DFT results

[HSE06] Y₅InSe₄ (I4/m), In_Y× center (next to 2 In and 4 Se), 30-atom cell: density of states within about 0.4 eV of the Fermi level = 0.303 states/eV per atom
[HSEsol] Ba₂MgBi₂ (Cmc2₁): theoretical band gap = 0.87 eV
[HSE06+D3(BJ)] HfV₂SnS₈ (Pm), 2D sheet, 1 layer: ionization energy = 6.51 eV
[r²SCAN] AgCu₃(112̄0) surface (R3̄m), 4.0 Å film: density of states within about 0.2 eV of the Fermi level = 0.331 states/eV per atom
[PBEsol] L1₁-ordered PtCu, In_Pt center, 1 in 16: substitution energy = 0.10 eV
[PBEsol] ordered Ta₀.₅Nb₁.₅TiC₃(110) surface (C2/m), 8.9 Å film: work function = 3.69 eV
[vdW-DF3-opt1] BaLaSr₂Zn (Cmcm) (remark: doubtful: it includes the strain energy of another functional's geometry): formation energy = -0.03 eV per atom
[SOGGA] Ag₂CuAl₄ (R3m), In_Al center (next to 3 Ag, 6 Al and 3 Cu), 1 in 16: density of states within about 0.4 eV of the Fermi level = 0.346 states/eV per atom